Simulation summary

Formula & Case & Method & Remark & Electric quadrupole coupling constant C_Q of the O-17 nucleus [MHz] & Electric field gradient asymmetry parameter \\
\hline
amorphous InGaZnO4 (cooled at 3 K/ps) & O atom (bonded to 1 In, 1 Ga and 1 Zn at 1.81 to 2.03 Å), defect-free, quenched sample 4 & DFT (r2SCAN) & such values missed their lab check; a learned potential made the glass & 5.48 & 0.02 \\